Simulation summary

When Li3Zn2Bi2 (space group C2/m) is calculated with PET-MAD-S 1.6 (machine-learned potential), the K_0 is 33 GPa.

When zirconium tungsten tantalum carbide (ZrWTaC3) (space group P3m1) is calculated with PET-OMAD-S (machine-learned potential), the K_0 is 294 GPa.

When Al4NPAs2 (space group Cm) is calculated with PBEsol, the K_0 is 86 GPa.

When GeO8Zr3 (space group Immm) is calculated with rigid-ion Morse (force field), the K_0 is 260 GPa.

When GeHfS8SiSn (space group P2) is calculated with MACE-MPA-0 (machine-learned potential), the K_0 is 30 GPa.

We ran PBEsol on NaCuS (space group P4/nmm) and found that its K_0 is 55 GPa.

We ran MACE-MPA-0 (machine-learned potential) on Fe3Rh3AsP2 (space group Pm) and found that its K_0 is 187 GPa.

We ran SevenNet-0 (machine-learned potential) on C2SiW (space group P3m1) and found that its K_0 is 230 GPa.

We ran MACE-MPA-0 (machine-learned potential) on the Fe-Ni compound Fe4Ni (space group Fmmm) and found that its K_0 is 194 GPa. When Fe0.8Ni0.2 (alloy, ε (hcp), P63/mmc) is measured, the bulk modulus is 171.8 GPa (high-pressure phase, extrapolated to zero pressure, diamond-anvil XRD).

When gallium aluminum oxide (GaAlO3) (space group R32) (on the lattice of InAlO3) is calculated with r²SCAN, the K_0 is 120 GPa.

We ran SevenNet-l3i5 (machine-learned potential) on CuCoNi (space group I4mm) and found that its K_0 is 194 GPa.

When TaTiN (space group P31m) is calculated with PET-OMAD-S (machine-learned potential), the K_0 is 225 GPa.